V₃Zn₂MgO₈ (C2/m) by r2SCAN+U → net magnetization 0.0 Bohr magnetons per atom
Ca₃SrF₈(221) slab (Pm-3m), outermost layer a half layer of F, subsurface 2 Ca, from the bulk band edges by HSE → EA -0.1 eV
ZrSiO₄, interstitial copper diffusion, zircon-type, charge state +1 by r²SCAN (remark: this method missed its lab check) → Em along [0 0 1] 0.04 eV
AgLa₃SiSe₇ (P6₃), point defect Zr(La) by DD-RSH-CAM → (+1/0) thermodynamic transition level above the valence band edge 1.82 eV, (+1/0) thermodynamic transition level below the conduction band edge 0.70 eV
monoclinic HfO₂, Ba(Hf)–Ba(Hf) pair by HSE (remark: a lower state of Ba_Hf–Ba_Hf(+1) may be missing; the host may rearrange around Ba_Hf(+1); a lower state of Ba_Hf(+1) may be missing; the host may rearrange around Ba_Hf(0)) → association energy (positive = bound) for (Ba(Hf)–Ba(Hf)) (q = +1) formed from Ba(Hf) (q = 0) + Ba(Hf) (q = +1) 1.94 eV
C₁₀H₁₂CdN₄O₄ (P-1), point defect F(O), site 2i at 0.13 0.29 0.89 by r2SCAN+rVV10 with HSE06 band edges → ZPL energy for hole capture by the 0 charge state 3.08 eV, Franck-Condon shift dFC for capture of a hole by a center of charge 0 2.39 eV
AgCu2SbS4 (I-42m), interstitial H, in the growth that favours it most by r2SCAN with HSE06 band edges (remark: further charges may be stable) → formation energy with the Fermi level at midgap 1.18 eV
Sn₇Ru₃(100) slab (Im-3m), outermost layer a half layer of Sn, subsurface RuSn₄ by r²SCAN → Δz of surface Sn (positive away from the slab center) -0.01 angstrom